{"formula": "Zn5Te4S", "sg": "Imm2", "xc": "r2SCAN+rVV10", "K0 [GPa]": 56}
{"formula": "RaSrWO5", "sg": "Pnma", "xc": "r2SCAN meta-GGA", "K0 [GPa]": 91}
{"formula": "Nd₃Au₃Sb₄", "sg": "I-43d", "xc": "r2SCAN meta-GGA", "K0 [GPa]": 83}
{"formula": "Zr₆Mo₁₂O₄₇Se", "sg": "Cm", "xc": "r2SCAN+rVV10", "K0 [GPa]": 29}
{"formula": "ThMo₂O₈", "sg": "P4/nnc", "xc": "r2SCAN meta-GGA", "K0 [GPa]": 32}
{"formula": "Ti₂TaCN₂", "sg": "Pmmn", "xc": "r2SCAN meta-GGA", "K0 [GPa]": 304}
{"formula": "Rb₂GdScO₄", "sg": "Pc", "xc": "r2SCAN meta-GGA", "K0 [GPa]": 44}
{"formula": "Fe₂TeO₆", "sg": "P4₂/mnm", "xc": "r2SCAN meta-GGA", "K0 [GPa]": 200}
{"formula": "MgZn2As2", "sg": "P-3m1", "xc": "r2SCAN+rVV10", "K0 [GPa]": 72}
{"formula": "Li₄Mn₁₁O₂₄", "sg": "C2/m", "xc": "r2SCAN+U", "K0 [GPa]": 77}
{"formula": "Sr₂CuNi₂V₃O₁₂", "sg": "C2/c", "xc": "r2SCAN+U", "K0 [GPa]": 103}
{"formula": "Hf4AlN2", "sg": "Cmcm", "xc": "r2SCAN meta-GGA", "K0 [GPa]": 185}